{"formula": "TiNbVW", "sg": "F4̄3m", "xc": "PBEsol", "elastic constant C44 [GPa]": 43.37, "Drude plasma energy (mean over directions) [eV]": 7.150, "resistivity times mean free path, ρλ (mean over directions) [10⁻¹⁶ Ω m²]": 4.350, "Poisson's ratio (Hill average)": 0.381, "longitudinal speed of sound in a polycrystal [km/s]": 5.118, "transverse speed of sound in a polycrystal [km/s]": 2.245}
{"formula": "Ti2W4CN5", "sg": "P3m1", "xc": "PET-OMat-S (machine-learned potential)", "elastic constant C44 [GPa]": 122.9, "Poisson's ratio (Hill average)": 0.275, "longitudinal speed of sound in a polycrystal [km/s]": 6.625, "transverse speed of sound in a polycrystal [km/s]": 3.690, "elastic Debye temperature [K]": 563.0}
{"formula": "CdPbSb₂", "sg": "I4̄2d", "xc": "PET-OMAD-S (machine-learned potential)", "elastic constant C44 [GPa]": 18.08, "Poisson's ratio (Hill average)": 0.358, "longitudinal speed of sound in a polycrystal [km/s]": 2.901, "transverse speed of sound in a polycrystal [km/s]": 1.363, "elastic Debye temperature [K]": 138.7}
{"formula": "scheelite-type calcium molybdenum oxide", "xc": "PBEsol", "elastic constant C44 [GPa]": 32.89, "Poisson's ratio (Hill average)": 0.307, "longitudinal speed of sound in a polycrystal [km/s]": 5.497, "transverse speed of sound in a polycrystal [km/s]": 2.903, "elastic Debye temperature [K]": 413.1, "experimental value": "C44 = 36.9 GPa (single crystal, 293 K), Poisson's ratio = 0.29, longitudinal speed of sound = 5.634 km/s (293 K, Hill average from single-crystal elastic constants), transverse speed of sound = 3.066 km/s (tetragonal, single crystal, 298 K, Hill average of single-crystal constants, adiabatic, ultrasonic pulse), Debye temperature = 432.8 K (298 K, from elastic constants, Hill average from single-crystal elastic constants, ultrasonic pulse)"}